Computed values

We ran LDA on Al5GaN6 (space group P31m) (remark: doubtful: it includes the strain energy of another functional's geometry) and found that its formation energy is -1.53 eV atom⁻¹.